DFT results

With DFT-r2SCAN, we obtain for CuSc3As2Te2 (space group P-4m2) (remark: without LO-TO splitting) a highest zone-center phonon frequency of 277 cm⁻¹. Calculations on Ca2 Co1 In4 Ni1 (space group Amm2, no. 38) with DFT-r2SCAN (remark: doubtful: a missing or small moment may come from starting with too little spin, or none) yield a density of states within about 0.2 eV of the Fermi level of 0.638 states/eV per atom.